{"formula": "GaCa2Si", "sg": "Amm2, orthorhombic", "xc": "MACE-MPA-0 (machine-learned potential)", "cell volume per atom [A^3/atom]": 25.1}
{"formula": "Zn5Cu6Ge", "sg": "P2/m, monoclinic", "xc": "PET-OMat-S (machine-learned potential)", "cell volume per atom [A^3/atom]": 13.2}
{"formula": "NiHf2As", "sg": "P21/m, monoclinic", "xc": "hybrid DFT (HSE06)", "cell volume per atom [A^3/atom]": 17.1}
{"formula": "Cu4IrTa", "sg": "F-43m, cubic", "xc": "SevenNet-l3i5 (machine-learned potential)", "cell volume per atom [A^3/atom]": 12.8}